Simulation summary

Crystal	System	Theory	Remark	Stable charge q for EF at the VBM of orthorhombic Hf0.5Zr0.5O2 [e]	Lowest-energy charge state with the Fermi level at the conduction-band minimum of orthorhombic Hf0.5Zr0.5O2 [e]
O vacancy in the interfacial region of orthorhombic Hf0.5Zr0.5O2(100) on amorphous Al2O3	1.3 Å into the amorphous Al2O3 from interface 1, at a site bonded to 3 Al	r2SCAN	one site in one model; shallow levels aren't counted; includes a wider rearrangement of the stack; a lower structure may be missing	2	0.00
near-interface V_O–H defect in the o-Hf0.5Zr0.5O2(100)/a-SiO2 stack	0.3 Å into the orthorhombic Hf0.5Zr0.5O2 from interface 2	HSE06	one site in one model; shallow levels aren't counted; the passivant doesn't stay bonded at the defect; a nearby site is lower; a lower state of another sort isn't counted; includes a wider rearrangement of the stack; its depth differs with its charge	3	1